rutile chromium dioxide by r²SCANh => lattice constant a 4.382 Å, lattice constant c 2.916 Å; vs expt.: a = 4.421 Å (rutile)
Ti5Ge3 (P63/mcm) by B3LYP => spin moment of Ti 0.00 μB
TiNiSb (F-43m) by rev-vdW-DF2 => energy of formation -0.49 eV/atom
Co2Na7O6 (C2/c) by PBE+U => theoretical band gap 0.00 eV